Formula	Symmetry	Theory	Result
Sr5CaRu3H18	#119	r²SCAN	volume 12 Å^3/atom
Ru2AgGe	#1	r²SCAN	ΔEf -0.1 eV/atom
SrTiCu	#139	r²SCAN	maximum local moment m_max 0.08 μB; spontaneous magnetization 0.03 T; unsigned degree of spin polarisation at EF 2 %
Pt3InAs5	#29	r2SCAN+rVV10	net magnetic moment μ 0.0 μ_B/atom